Mn5HgS2Te4 (P3m1), on the lattice of Cd5HgS2Te4 by DFT (PBEsol) -> density of states within about 0.4 eV of the Fermi level 0.436 states/eV per atom, spin polarisation near the Fermi level -77.18 %, largest spin moment on one atom 4.538 μB
Ba2Pt3 (P-3m1) by rMS-RPBEl -> density of states within about 0.4 eV of the Fermi level 0.656 states/eV per atom
oP10-B4Cr by PBEsol+SOC -> density of states within about 0.4 eV of the Fermi level 0.117 states/eV per atom
AsHf4PSi2Te4 (I-42m) by HSE06+D3(BJ) -> density of states within about 0.4 eV of the Fermi level 0.197 states/eV per atom, shear modulus (Hill average) 55.53 GPa, Young's modulus (Hill average) 132.7 GPa, highest zone-centre vibration of the computed cell 384.6 cm⁻¹, energy of mixing from Hf2SiAsTe2 and Hf2SiPTe2 in the P-4m2 structure 1.501 meV/atom, Poisson's ratio (Hill average) 0.195
Si2Ta2TiZr (I4mm) by r2SCAN+SOC -> density of states within about 0.4 eV of the Fermi level 0.519 states/eV per atom
WF5 (C2/c) by r2SCAN+rVV10 -> density of states within about 0.4 eV of the Fermi level 0.547 states/eV per atom
CaNbO3 (Imma) by r2SCAN meta-GGA -> density of states within about 0.4 eV of the Fermi level 0.335 states/eV per atom
Br7IMg2Nb2 (Cm) by DFT-LDA -> density of states within about 0.4 eV of the Fermi level 0.430 states/eV per atom
CuV5 (P2/m) by rMS-RPBEl -> density of states within about 0.4 eV of the Fermi level 1.152 states/eV per atom
A15 Nb3Te by HSE12s+SOC -> density of states within about 0.4 eV of the Fermi level 0.446 states/eV per atom
Gd2LaPb9 (P-3m1) by PBEsol+U -> density of states within about 0.4 eV of the Fermi level 0.610 states/eV per atom, spin polarisation near the Fermi level 4.27 %, largest spin moment on one atom 6.960 μB
AgAl3In (I4mm) by r2SCAN meta-GGA (remark: doubtful) -> density of states within about 0.4 eV of the Fermi level 0.261 states/eV per atom
GeZr2 (I4/mcm) by DFT (PBEsol) -> density of states within about 0.4 eV of the Fermi level 0.564 states/eV per atom, highest zone-centre vibration of the computed cell 265.7 cm⁻¹
MgCdB4 (Pmmm) by r2SCAN+D4 -> density of states within about 0.4 eV of the Fermi level 0.194 states/eV per atom
CuMoNiTi3 (I4/mmm), -1% equibiaxial strain in (110) by r2SCAN+rVV10 -> density of states within about 0.4 eV of the Fermi level 1.028 states/eV per atom, energy relative to the unstrained cell 1.778 meV/atom, mean in-plane stress, positive in tension -1.929 GPa
AlCaLaSi (Amm2) by DFT (PBEsol) -> density of states within about 0.4 eV of the Fermi level 0.619 states/eV per atom, highest zone-centre vibration of the computed cell 338.2 cm⁻¹